Calculated properties

With DFT (LDA), we obtain for a (11-20)-oriented InAl3P2Sb2 surface (P3m1) (thickness t = 10.4 Å) an ionization energy of 5.16 eV.
Calculations on a (110)-oriented Y2V2O7 surface (C2/m) (thickness t = 5.3 Å) with r²SCAN+D3(BJ) yield a magnetic moment of 0.18 μ_B/atom.